Simulation summary

Task: estimate the ωB97X-D3(BJ) result for gaseous Ni(Me-amd)2⁺ (doublet, cation of: bis(N,N'-dimethylacetamidinato)nickel).
Answer: Hirshfeld charge on the Ni atom 0.34 e, least positive Hirshfeld charge on one N,N'-dimethylacetamidinato ligand 0.23 e, most positive Hirshfeld charge on one N,N'-dimethylacetamidinato ligand 0.43 e, Hirshfeld spin population on the Ni atom 0.45, lowest Hirshfeld spin population on one N,N'-dimethylacetamidinato ligand 0.07 and highest Hirshfeld spin population on one N,N'-dimethylacetamidinato ligand 0.49